Neutral C$_{i}$ in Sc$_5$SbTe$_4$ (space group I4/m) (30-atom cell, from the pure elements) was studied in SCAN+rVV10 (remark: doubtful: it includes the strain energy of another functional's geometry), where its formation energy equals 1.54 eV.

Within TPSSh, Li2YLuS4 (space group I-4m2) is found to have an average volume per atom of 19.2 Å³ per atom.